First-principles data

At the LAK level, a 2D slab of MoSe2 (+1% biaxial strain in its plane) shows an electron affinity of 4.23 eV. According to GGA-PBE, HgPbO3 (space group R32) (-1% biaxial strain in the (0001) plane) has a volume of 15.1 Å³/atom. According to MACE-MPA-0 (machine-learned potential), CaF2-type NiSi2 (+2.4% uniaxial strain along [001]) has a lowest optical phonon at the zone centre (negative if imaginary) of 248.9 cm⁻¹. At the GGA-PBEsol level, Ba2ZrTiO6 (space group P4/mmm) (+2% uniaxial strain along [001], other dimensions held) (remark: doubtful) shows a hole mass (harmonic mean over directions) of 1.271 m_e. At the PBE+U level, hexagonal TmMnO3 (space group P6_3cm) shows a formation energy of -3.10 eV/atom. According to r2SCAN+rVV10, Co2PtAl4 (space group Cm) (on the lattice of Co2NiAl4) has a magnetic moment of 0.22 μB/atom. According to rSCAN, ruthenarsenite (RuAs) has a density of states within about 0.2 eV of the Fermi level of 0.682 states/eV per atom. At the GGA-PBE level, PbSnSSe (space group Pmm2) (-1.5% biaxial strain in the (001) plane) shows a longest distance from S to its first shell of neighbours of 3.404 Å and a strain normal to the (001) plane of 1.373 %.